At the RPBE level, the (11-20) surface of GeSiCSn (P3m1) (5.6 Å film) (remark: doubtful: it includes the strain energy of another functional's geometry) shows a γ_surf of 0.8 J/m^2. At the DFT-PBEsol level, the (100) facet of Zr₂N (P4₂/mnm) (10.7-Å-thick slab) shows a γ_surf of 2.6 J/m^2. At the DFT-PBEsol level, the (010) surface of Ta2WCN2 (Amm2) (8.8 Å film) shows a γ_surf of 3.7 J/m^2. According to DFT-PBEsol, the (010) surface of NiSi (Pmmn) (8.1 Å film) has a γ_surf of 1.9 J/m^2.